* ordered Cs$_{1.5}$K$_{0.5}$PO$_3$F in Pmn2$_1$, no. 31: DFT-PBEsol E$_{mix}$ (ref. K$_2$PO$_3$F and Cs$_2$PO$_3$F, both Pnma) 2.462 meV atom⁻¹